Computed values

PuAg6F12 [R-3] was studied in DFT-r2SCAN, where its nearest neighbours (Pu–F) equals 2.15 Å and its nearest neighbours (Ag–F) equals 2.22 Å.